When the (001) surface of NaHSeO4 in P21/c (ending in Na over O, from the bulk band edges) is calculated with r2SCAN, the VBM depth below vacuum is 7.0 eV.